Q: What does r2SCAN+rVV10 give for CsAuH3 [I4/mmm]?
A: The crystallographic density Dx is 6.22 g/cc, the energy relative to competing phases is -4 meV atom⁻¹ and the cohesive energy is 2.58 eV atom⁻¹.

Task: estimate the DFT-r2SCAN result for OsTiW [No. 99].
Answer: crystallographic density Dx 15.44 g/cc, cohesive energy 7.32 eV atom⁻¹ and electronic DOS g(EF) 0.291 per eV per atom